Calculated properties

According to DFT-LDA, Pb2Si in Imm2 (+1.5% uniaxial strain along [100]) has an average volume per atom of 32.8 Å³/atom.